With HISS, we obtain for N on C's site next to a vacancy of Si in 4H-SiC [P63mc] (on the hexagonal site of C and the quasi-cubic site of Si, net spin 1 μB at charge 0 and 2 μB at charge -1) (remark: may be a broken-symmetry spin state) a generalised configuration coordinate offset ΔQ between the 0 and -1 charge states of 0.82 amu^½ Å and a peak atomic displacement for the 0/-1 charge-state pair of 0.10 angstrom. With r²SCAN, we obtain for Fe on B's site in BN [F-43m] (net spin 0 μB at charge +1 and 1 μB at charge 0, in a metastable form at charge 0) a generalised configuration coordinate offset ΔQ between the +1 and 0 charge states of 0.82 amu^½ Å and a peak atomic displacement for the +1/0 charge-state pair of 0.09 angstrom. Calculations on technetium on the gallium site in GaAs (gallium monoarsenide) (net spin 1 μB at charge +1 and 0 μB at charge 0) with r²SCAN yield a generalised configuration coordinate offset ΔQ between the +1 and 0 charge states of 0.97 amu^½ Å and a peak atomic displacement for the +1/0 charge-state pair of 0.03 angstrom. Calculations on interstitial H near the interface of amorphous Al2O3 on amorphous Si3N4 (2.3 Å into the amorphous Si3N4 from interface 2, bonded to 1 N at charge +1, bonded to 1 Al + 1 Si at charge -1) with HSE (remark: one site in one model; its depth differs with its charge; this method missed its lab check; includes rebonding) yield a mass-weighted structural difference between the equilibrium geometries in charge states +1 and -1 of 11.0 amu^½ Å. With DD-r²SCAN, we obtain for Be_Ga in monoclinic Ga2O3 (4-coordinate Ga site, mean Ga–O bond length 1.84 Å, spin-only moments 1 μB (charge 0) and 0 μB (charge -1)) a generalised configuration coordinate offset ΔQ between the 0 and -1 charge states of 2.96 amu^½ Å and a peak atomic displacement for the 0/-1 charge-state pair of 0.40 angstrom. With HISS, we obtain for the (C_Si–Ge_Si) defect complex in β-Si3N4 [P63/m] (M_tot = 1 μ_B at q = -1, M_tot = 0 μ_B at q = -2) a generalised configuration coordinate offset ΔQ between the -1 and -2 charge states of 2.30 amu^½ Å and a peak atomic displacement for the -1/-2 charge-state pair of 0.39 angstrom. Calculations on near-interface Ga vacancy in a pseudomorphic In0.5Ga0.5As/InP(001) heterostructure (2.3-Å depth into In0.5Ga0.5As relative to interface 1, bonded to 4 As atoms) with HSE (remark: one site in one model; one charge is only metastable; the defect moves or rebonds away from this site; not converged with the cell's size; this method missed its lab check; includes rebonding) yield a mass-weighted structural difference between the equilibrium geometries in charge states +3 and +1 of 32.9 amu^½ Å. Calculations on P on O's site in wurtzite ZnO [P63mc] (net spin 1 μB at charge +2 and 0 μB at charge +1) with HISS (remark: one charge is never the lowest (negative U)) yield a generalised configuration coordinate offset ΔQ between the +2 and +1 charge states of 5.53 amu^½ Å and a peak atomic displacement for the +2/+1 charge-state pair of 0.39 angstrom. Calculations on the (Bi_Si–C_i) defect complex in diamond cubic Si (M_tot = 1 μ_B at q = 0, M_tot = 0 μ_B at q = -1) with r²SCAN yield a generalised configuration coordinate offset ΔQ between the 0 and -1 charge states of 0.99 amu^½ Å and a peak atomic displacement for the 0/-1 charge-state pair of 0.09 angstrom. Calculations on N on O's site next to a vacancy of Zn in InGaZnO4 [P2/m] (with its cations ordered, on the O site with 2 Ga + 2 Zn neighbours at a mean 1.99 Å, net spin 1 μB at charge +2 and 2 μB at charge +1, in a metastable form at charge +2) with DD-r²SCAN (remark: the same atoms are lower as another defect) yield a generalised configuration coordinate offset ΔQ between the +2 and +1 charge states of 5.55 amu^½ Å and a peak atomic displacement for the +2/+1 charge-state pair of 0.48 angstrom. With HSE, we obtain for near-interfacial oxygen vacancy in the HfSiO4/Si(001) system (HfSiO4/Si(001) interface 1 (upper Si face), 7.1 Å into the a-HfSiO4, site coordinated by 2 Hf and 1 Si) (remark: one site in one model; a nearby site is lower; a lower state of another sort isn't counted; not converged with the cell's size; a lower structure may be missing; this method missed its lab check; includes rebonding) a mass-weighted structural difference between the equilibrium geometries in charge states +2 and 0 of 16.5 amu^½ Å. Calculations on C on O's site in HfZrO4 [Pc] (on the O site with 2 Hf + 2 Zr neighbours at a mean 2.19 Å, net spin 1 μB at charge +3 and 0 μB at charge +2) with DD-r²SCAN (remark: it has rearranged away from the named sites) yield a generalised configuration coordinate offset ΔQ between the +3 and +2 charge states of 2.93 amu^½ Å and a peak atomic displacement for the +3/+2 charge-state pair of 0.17 angstrom. Calculations on the (Mn_Ga–H_i) defect complex in wurtzite GaN (M_tot = 4 μ_B at q = +1, M_tot = 5 μ_B at q = 0) with r²SCAN yield a generalised configuration coordinate offset ΔQ between the +1 and 0 charge states of 1.61 amu^½ Å and a peak atomic displacement for the +1/0 charge-state pair of 0.17 angstrom. Calculations on Rh_Ti in rutile (TiO2) (M_tot = 1 μ_B at q = 0, M_tot = 0 μ_B at q = -1) with HISS (remark: depends on the cell's size) yield a generalised configuration coordinate offset ΔQ between the 0 and -1 charge states of 1.14 amu^½ Å and a peak atomic displacement for the 0/-1 charge-state pair of 0.06 angstrom. With HSE, we obtain for N on O's site near the interface of amorphous Al2O3 on amorphous In3GaZn2O8 (6.9 Å into the amorphous In3GaZn2O8 from interface 1, at a site bonded to 1 Ga + 1 In + 2 Zn) (remark: one site in one model; the glass itself may hold the carrier; includes a wider rearrangement of the stack; not converged with the cell's size; this method missed its lab check; includes rebonding) a mass-weighted structural difference between the equilibrium geometries in charge states +3 and -1 of 34.1 amu^½ Å. Calculations on C on O's site next to a vacancy of O in monoclinic HfO2 [P21/c] (on the O site with 4 Hf neighbours at a mean 2.20 Å and the O site with 3 Hf neighbours at a mean 2.08 Å, net spin 1 μB at charge +3 and 0 μB at charge +2, in a metastable form at charge +3) with DD-r²SCAN (remark: it has rearranged away from the named sites; one charge is never the lowest (negative U)) yield a generalised configuration coordinate offset ΔQ between the +3 and +2 charge states of 3.33 amu^½ Å and a peak atomic displacement for the +3/+2 charge-state pair of 0.16 angstrom. With HSE, we obtain for the (H_i–O_i) defect complex in c-In2O3 (spin state with total moment 1 μB for defect charge +2 and 0 μB for defect charge +1, metastable form of the defect at charge +2) (remark: the pair isn't bound at some charges) a generalised configuration coordinate offset ΔQ between the +2 and +1 charge states of 3.13 amu^½ Å and a peak atomic displacement for the +2/+1 charge-state pair of 0.47 angstrom. Calculations on As_N in wurtzite AlN [P63mc] (M_tot = 1 μ_B at q = +1, M_tot = 0 μ_B at q = 0) with DD-r²SCAN yield a generalised configuration coordinate offset ΔQ between the +1 and 0 charge states of 1.64 amu^½ Å and a peak atomic displacement for the +1/0 charge-state pair of 0.24 angstrom. With DD-r²SCAN, we obtain for vanadium (V, which isn't a vacancy) on Zr's site in monoclinic ZrO2 [P21/c] (net spin 1 μB at charge 0 and 2 μB at charge -1) a generalised configuration coordinate offset ΔQ between the 0 and -1 charge states of 2.97 amu^½ Å and a peak atomic displacement for the 0/-1 charge-state pair of 0.23 angstrom. With HSE, we obtain for interstitial hydrogen near the interface of nitridated SiO2 on 4H-polytype SiC(11-20) (depth of 2.3 Å in amorphous SiO2 from interface 1, 1 N neighbor(s) in charge state +1, 1 Si neighbor(s) in charge state -1) (remark: one site in one model; its depth differs with its charge; this method missed its lab check; includes rebonding) a mass-weighted structural difference between the equilibrium geometries in charge states +1 and -1 of 6.2 amu^½ Å. Calculations on C on Si's site next to a vacancy of O in α-quartz SiO2 [P3221] (net spin 0 μB at charge 0 and 1 μB at charge -1, in a metastable form at charge 0) with HISS (remark: it has rearranged away from the named sites) yield a generalised configuration coordinate offset ΔQ between the 0 and -1 charge states of 2.98 amu^½ Å and a peak atomic displacement for the 0/-1 charge-state pair of 0.30 angstrom. With r²SCAN, we obtain for Si_Y in cubic Y2O3 (6-coordinate Y site, mean Y–O bond length 2.28 Å, spin-only moments 1 μB (charge +2) and 0 μB (charge +1)) a generalised configuration coordinate offset ΔQ between the +2 and +1 charge states of 2.40 amu^½ Å and a peak atomic displacement for the +2/+1 charge-state pair of 0.14 angstrom. With HSE, we obtain for a near-interface H interstitial at SiO2 on GaN(1-100) (distance 5.3 Å into GaN from interface 1, bonding: 1 N at q = +1, 3 Ga at q = -1) (remark: one site in one model; its depth differs with its charge; this method missed its lab check; includes rebonding) a mass-weighted structural difference between the equilibrium geometries in charge states +1 and -1 of 7.5 amu^½ Å. Calculations on H_i in the interfacial region of SiO2 on Si(110) (depth of 4.4 Å in amorphous SiO2 from interface 1, 1 O neighbor(s) in charge state +1, 1 Si neighbor(s) in charge state -1) with HSE (remark: one site in one model; one charge is only metastable; its depth differs with its charge; this method missed its lab check; includes rebonding) yield a mass-weighted structural difference between the equilibrium geometries in charge states +1 and 0 of 6.3 amu^½ Å.